Calculated properties

Calculations on Pd5AlSb (space group Pnma) with DFT-r2SCAN yield a net magnetic moment of 0.00 μB/atom.
Calculations on Fe$_6$CoSi (space group #166) with DFT-r2SCAN yield a net magnetic moment of 2.12 μB/atom.
With r2SCAN+U, we obtain for CaIn$_2$O$_4$ (space group #227) a net magnetic moment of 0.00 μB/atom.
With DFT-r2SCAN, we obtain for LaRhTeO6 (space group P-31c) a net magnetic moment of 0.00 μB/atom.
With DFT-HSE06, we obtain for Mg$_2$PN$_3$ (space group #36) a net magnetic moment of 0.00 μB/atom.
With DFT-r2SCAN, we obtain for NbB3 (space group C2/c) a net magnetic moment of 0.00 μB/atom.
With DFT-PBEsol, we obtain for CaAg$_2$Ge$_2$ (space group #139) a net magnetic moment of 0.00 μB/atom.
Calculations on AgTaWO$_6$ (space group #46) with r2SCAN+rVV10 yield a net magnetic moment of 0.00 μB/atom.
Calculations on stannite-type Cu$_2$HgSnS$_4$ with DFT-r2SCAN yield a net magnetic moment of 0.00 μB/atom.
With DFT-PBEsol, we obtain for Y2Zr2N3 (space group R-3m) a net magnetic moment of 0.00 μB/atom.
Calculations on Ho3P2S (space group Immm) with DFT-r2SCAN (remark: 4f moments left out) yield a net magnetic moment of 0.00 μB/atom.
With DFT-r2SCAN, we obtain for Sc$_2$Mg$_2$Zr (space group #139) a net magnetic moment of 0.00 μB/atom.